DFT-r2SCAN run on W3Fe5 [P4/mmm] finished: lowest q = 0 optical phonon frequency ν_opt (minus sign if imaginary) = 81.69 cm^-1